compound, theory, remark, ΔEc (insulator relative to the semiconductor) [eV]
a-Ba0.8Nb0.2O1.3 on GaN, r2SCAN with hybrid band edges, a learned potential made the glass; this method failed a lab check: barrier for electrons, 1.524